When stannite Cu2ZnSiTe4 in I-42m (+1.5% uniaxial strain along [110]) is calculated with PET-OMAD-S (machine-learned potential), the volume is 26.3 Å³/atom.

When GaMnSi in P4/nmm is calculated with r2SCAN, the volume is 12.1 Å³/atom.

When FrCs3I4 in Cmmm is calculated with PBEsol, the volume is 56.5 Å³/atom.

When CdMgS2 in R3m (under uniaxial strain of +1% in the [0001] direction) is calculated with LDA, the volume is 22.9 Å³/atom.